Calculated properties

single hydrogen adatom on a bare NiAl(110) surface / rev-vdW-DF2 (remark: not checked against measurements) / Eb of the adatom relative to the free atom (negative = bound): -2.726 eV
clean (101̄0) surface of AlN, reaction N2H4(g) → NH2* + NH2* (dissociative adsorption; NH2 goes to the Al atom and NH2 to the N atom) at two bonded surface atoms (bare Al and bare N), slab model with a 1.23 nm² lateral cell / transition-state theory on rev-vdW-DF2//r²SCAN+rVV10 (remark: r2SCAN+rVV10 missed its lab check on barriers; a lower path may exist; a spin crossing wasn't calculated; one fragment hasn't reached its own site) / log10(k/s⁻¹) from the adsorbed state at 1100 °C: 11.0 / log10(k/s⁻¹) from the adsorbed state at 1350 °C: 11.7 / log10(k/s⁻¹) from the adsorbed state at 1600 °C: 12.2